First-principles data

r2SCAN+rVV10 predicts that cubic lanthanum antimonide (100) on top of tetragonal neodymium oxybromide (001) (remark: this method failed a lab check: work of separation) has a work of separation (WoS) of 0.26 J/m^2.